Calculated properties

BaLa2O2 (space group I4/mmm), +3% biaxial strain in the (110) plane, other dimensions held | optPBE-vdW | density of electronic states g(E) within roughly 0.2 eV on either side of the Fermi level: 1.045 states/eV per atom | strain energy Es: 10.96 meV per atom | average in-plane normal stress (+ tensile, − compressive): 1.708 GPa
Lu (space group P63/mmc), -1.5% uniaxial strain along [11-20] | WC | density of electronic states g(E) within roughly 0.2 eV on either side of the Fermi level: 1.732 states/eV per atom | mean magnitude of the group velocity on the Fermi surface: 2.888 10⁵ m/s
Ti3Pt2Cu2Al (space group Pmm2) | BLYP | density of electronic states g(E) within roughly 0.2 eV on either side of the Fermi level: 0.824 states/eV per atom
PtCu5Al4 (space group P3m1), -2.4% biaxial strain in the (0001) plane | r²SCAN | density of electronic states g(E) within roughly 0.2 eV on either side of the Fermi level: 0.287 states/eV per atom | strain energy Es: 14.70 meV per atom | average in-plane normal stress (+ tensile, − compressive): -7.509 GPa
Ga₂LaPd₂Pt (space group Cmmm, no. 65), -3.6% biaxial strain in the (010) plane | WC | density of electronic states g(E) within roughly 0.2 eV on either side of the Fermi level: 0.579 states/eV per atom
AuCaMg₃ (space group I4mm, no. 107) | GGA-PBEsol | density of electronic states g(E) within roughly 0.2 eV on either side of the Fermi level: 0.573 states/eV per atom
Au₂In₄Sn (space group I4mm, no. 107), -2.4% uniaxial strain along [001] | GGA-PBEsol | density of electronic states g(E) within roughly 0.2 eV on either side of the Fermi level: 0.432 states/eV per atom | strain energy Es: 1.479 meV per atom | stress along the uniaxial loading direction (positive for tension): -0.755 GPa
Pt7Si (space group Fm-3m) | TM | density of electronic states g(E) within roughly 0.2 eV on either side of the Fermi level: 1.045 states/eV per atom
Al₂PtTi (space group P4/mmm, no. 123) | r²SCAN | density of electronic states g(E) within roughly 0.2 eV on either side of the Fermi level: 0.477 states/eV per atom | mean magnitude of the group velocity on the Fermi surface: 5.044 10⁵ m/s
CrRb₃Te₄ (space group I4̄3m, no. 217), -1.5% biaxial strain in the (001) plane | SOGGA | density of electronic states g(E) within roughly 0.2 eV on either side of the Fermi level: 0.505 states/eV per atom | spin polarization ratio near the Fermi energy: 99.80 % | largest single-site spin moment (m_max): 1.411 μ_B | strain energy Es: 1.660 meV per atom | average in-plane normal stress (+ tensile, − compressive): -0.462 GPa
Ti3Te (space group Pm-3n), +2% uniaxial strain along [001], other dimensions held | r²SCAN | density of electronic states g(E) within roughly 0.2 eV on either side of the Fermi level: 1.444 states/eV per atom | strain energy Es: 4.703 meV per atom | stress along the uniaxial loading direction (positive for tension): 4.012 GPa
HfNb4C5 (space group R-3m) | r²SCAN | density of electronic states g(E) within roughly 0.2 eV on either side of the Fermi level: 0.264 states/eV per atom
WNi7 (space group Fm-3m) | DFT-LDA | density of electronic states g(E) within roughly 0.2 eV on either side of the Fermi level: 1.100 states/eV per atom | largest single-site spin moment (m_max): 0.000 μ_B
NbWNi2Rh2 (space group Imm2) | HSE | density of electronic states g(E) within roughly 0.2 eV on either side of the Fermi level: 0.805 states/eV per atom
FeNi₂Te₄ (space group C2/m, no. 12), +1% biaxial strain in the (100) plane | AM05 | density of electronic states g(E) within roughly 0.2 eV on either side of the Fermi level: 0.832 states/eV per atom | spin polarization ratio near the Fermi energy: -18.42 % | largest single-site spin moment (m_max): 0.737 μ_B
S₂Se₄Sn₂Ta (space group C2/m, no. 12) | rev-vdW-DF2 | density of electronic states g(E) within roughly 0.2 eV on either side of the Fermi level: 0.244 states/eV per atom